bare Ta(110), ordered monolayer of the thiol C12H23F3S (R-SH → RS* + ½ H2, R = 12,12,12-trifluorododecyl), 3.26 molecules per nm², 1 per cell by rev-vdW-DF2 (remark: this kind of calculation missed its lab check) → monolayer thickness (from the uncoated surface's top atom to the molecules', not counting H) 12.7 Å